Simulation summary

| Crystal | Symmetry | Case | Method | Remark | Result |
|---|---|---|---|---|---|
| FMgNSe2Y2 | P-1, No. 2 | - | r2SCAN | - | rigidity modulus 48 GPa; E-modulus 121 GPa |
| Ba9BiO24V5 | Cm, No. 8 | - | r2SCAN | - | ΔHf -2.93 eV per atom |
| CaCs2F6Hg | Fm-3m, No. 225 | - | r2SCAN+rVV10 | - | ΔHf -3.02 eV per atom |
| Pb2BeSi2O7 | P-421m | - | HSE06 | - | calculated smallest direct gap 4.76 eV |
| AsAuS2Sr4 | I4/mmm, No. 139 | - | r2SCAN | - | magnetic moment 0.00 Bohr magnetons per atom |
| hexagonal potassium lanthanum tetrafluoride | P-6, No. 174 | - | HSE06 | - | calculated band gap Eg 9.29 eV |
| InBO3 (indium(III) borate) | P-31c, No. 163 | H interstitial (H_i) | the study of a defect (r2SCAN, against HSE06's band edges) | - | mid-gap defect formation energy in the most favourable chemical-potential limit 0.65 eV |
| Tm2O2Se (thulium oxide selenide) | P-3m1, No. 164 | - | HSE06 | 4f levels left out | calculated band gap Eg 3.08 eV |
| WTeO6 | R-3 | - | r2SCAN | - | compression modulus 80 GPa |
| Ga4Ge3N10Zn3 | P21, No. 4 | - | HSE06 | - | average volume per atom 11.3 Å3/atom |
| InGa3Sb3As | Pmn21 | (100) surface | r2SCAN | - | surface formation energy 0.45 J m-2 |
| PbZrO4 | P2/c | (100) surface | r2SCAN | - | surface formation energy 1.37 J m-2 |